Within r2SCAN meta-GGA, orthorhombic barium cerium titanium oxide (Ba4CeTiO8) (Cmmm) is found to have a net magnetization of 0.00 μB per atom.
monoclinic ordered BeTe0.6Se0.4 (C2) was studied in r2SCAN+rVV10, where its cell volume per atom equals 20.1 Å³/atom.
Within r2SCAN meta-GGA, Al2CS (I-42d) is found to have a formation energy of -0.72 eV per atom.
orthorhombic ordered MgTe0.75S0.25 (Pmn21) was studied in HSE06 hybrid DFT, where its computed smallest direct band-gap energy Eg,dir equals 3.35 eV and its computed band gap with SOC equals 3.13 eV.